Formula; Space group; Method; Result
Ca2NiCoO6; I4/m; HSE06; calculated single-spin-channel band gap 2.19 eV
Ag2Cu2AsO6; C2/m; r2SCAN+U; "avg. Bader charge (Ag) 0.76 e; avg. Bader charge (Cu) 1.24 e; avg. Bader charge (As) 2.79 e; avg. Bader charge (O) -1.13 e"